DFT results

At the AM05 level, Li2AgF3 (lithium silver fluoride) in P-3m1, #164 shows an average electron effective mass of 1.03 m₀.
According to DFT-HSE06, SbInPAs in R3m, #160 (remark: doubtful: it includes the strain energy of another functional's geometry) has an E_f of 0.08 eV per atom.
At the MACE-MPA-0 (machine-learned potential) level, Ca3Al3Sn2NbO14 in P321 (remark: doubtful: the cell is unstable against strain in DFT) shows an elastic modulus C44 of 35.24 GPa, a Poisson's ratio (Hill) of 0.362, an aggregate compressional wave velocity VP of 5.647 km s⁻¹, a polycrystalline transverse sound velocity of 2.627 km s⁻¹ and a Debye characteristic temperature from elastic data of 371.6 K.
According to DFT-HSE06, Pb3Mg2S3Se2 in Imm2, #44 (+1% biaxial strain in the (001) plane) has a calculated VBM–CBM gap of 1.20 eV.